First-principles data

GGA-PBEsol run on monoclinic Ga2O3, Si interstitial defect (Si_{i}), in the q = +4 charge state (remark: rough, as a distortion around the defect is nearly unstable) finished: Si–O stretching force constant for the nearest O atom = 23.1 eV/Å², k_stretch(Si–O) for the 2nd–4th closest O atoms to Si = 18.7 eV/Å²